DFT results

| compound | space group | system | method | remark | result |
|---|---|---|---|---|---|
| 4H-SiC | P63mc | Ir on Si's site, in its lowest form at each charge | DFT-HSE06 | not checked against measurements | lowest principal value of the force dipole tensor at defect charge q = -1, Fermi level at the top of the valence band (positive when it dilates the crystal) 3.9 eV; intermediate principal double-force moment of the defect (elastic dipole, positive = expansive), charge -1, Fermi level at the top of the valence band 10.4 eV; maximum eigenvalue of the elastic dipole tensor Pij for q = -1 and EF = E_VBM (positive = expansive) 15.2 eV |
| monoclinic HfO2 | P21/c | N on O's site next to interstitial Li, in its lowest form at each charge | DD-r2SCAN | the pair may not be bound; the supercell may bias an open shell's anisotropy; not checked against measurements | lowest principal value of the force dipole tensor at defect charge q = +3, Fermi level at the top of the valence band (positive when it dilates the crystal) 2.1 eV; intermediate principal double-force moment of the defect (elastic dipole, positive = expansive), charge +3, Fermi level at the top of the valence band 7.2 eV; maximum eigenvalue of the elastic dipole tensor Pij for q = +3 and EF = E_VBM (positive = expansive) 12.5 eV |